Simulation summary

1. ordered Hf0.5Zr0.5O2 (Pc), pair made of a nitrogen substitutional on oxygen and an yttrium substitutional on zirconium (N_O–Y_Zr), polar orthorhombic phase, Hf and Zr in alternate (001) planes, charge +1, spin 1/2, on the O site with 2 Hf and 1 Zr at a mean 2.11 Å, about C1 symmetry, nucleus: Hf with 6 O at 2.01 to 2.20 Å and 1 N at 2.16 Å, 2.16 Å from the atom with the most spin: HSE (remark: the isotropic part lacks core polarization) isotropic ¹⁷⁷Hf hyperfine coupling a -11.9 MHz, axial ¹⁷⁷Hf hyperfine coupling b (A∥ = a + 2b) 0.44 MHz
2. monoclinic HfO2, pair made of a barium substitutional on hafnium and a barium substitutional on hafnium (Ba_Hf–Ba_Hf), charge -1, spin 1/2, about C1 symmetry, nucleus: Hf with 7 O at 2.07 to 2.32 Å, 3.79 Å from the atom with the most spin: r²SCAN on HSE06 geometries (remark: this charge is never the stable one; the isotropic part lacks core polarization) isotropic ¹⁷⁷Hf hyperfine coupling a 9.68 MHz, axial ¹⁷⁷Hf hyperfine coupling b (A∥ = a + 2b) 4.04 MHz